WC gives rhombohedral Sr$_2$BaLi$_3$P$_3$ (R32, rhombohedral) (remark: doubtful: it includes the strain energy of another functional's geometry) a mixing energy relative to LiSrP and LiBaP in the P-6m2 structure of 6.260 meV per atom.